| Formula | Space group | Case | Theory | Remark | Result |
|---|---|---|---|---|---|
| coherent epitaxial film of Al0.25Ga0.75As on the (001) surface of GaAs | - | As atom (bonded to 1 Al at 2.43 Å and 3 Ga at 2.45 to 2.46 Å; 4.0 Å from the defect's centre; 4.9 Å into the Al0.25Ga0.75As from the interface) at Ga on As's site (charge 0; spin moment 2 μB; 4.9 Å into the Al0.25Ga0.75As from the interface) in a stack | PBEsol ΔSCF on HSE06 geometries | atoms' shifts narrowly missed their lab check; one small model of the interface; the alloy is an ordered stand-in; includes this model's interface dipole | initial-state part of the As 3d shift (relative to the mean line inside the GaAs without the defect) -0.23 eV; final-state (screening) part of the As 3d shift (relative to the mean line inside the GaAs without the defect) 0.02 eV |
| zinc-blende GaAs | F-43m | Ta on Ga's site, charge +2, atom: As with 1 Ta at 2.47 Å and 3 Ga at 2.53 Å, 2.5 Å from the defect | r2SCAN ΔSCF | such values missed their lab check; one k-point can split like atoms by about 0.3 eV | initial-state part of the As 3d shift (relative to the perfect crystal) 0.54 eV |